Simulation summary

compound & symmetry & case & method & work function [eV] \\
\hline
Ti5As2S (0 1 0) surface & #55 & 15.1 Å slab & PBEsol & 3.66 \\
Hf2ZnN & - & (11-20) thin film, with a thickness of about 10 Å, orientation given in the ordered crystal's own axes & HSE06 & 3.34 \\
Au2Sn3 (10-11) surface & #167 & 5.9 Å slab & LDA & 4.54 \\
Hf6CN2 (11-20) surface & #162 & 8.3 Å slab & HSE06 & 3.41 \\